Computed values

Task: estimate the r²SCAN+rVV10 shifted to the HSE06 gap result for Ac2SnI2 in R-3m.
Answer: refractive index at long wavelengths 3.23, electronic permittivity 10.5, refractive index at 589 nm 2.95, birefringence at long wavelengths 0.709, birefringence at 589 nm 0.650 and onset of direct absorption at 1 per μm 0.85 eV